Calculations on the fcc Cu Σ13 (320)[001] symmetric tilt grain boundary containing Al (one impurity atom per 0.69 nm²) with r2SCAN (remark: not checked against measurements) yield a segregation energy to the free surface, referenced to a substitutional solute in bulk Cu, without solute migration to another surface site after cleavage (negative favours segregation) of -0.06 eV.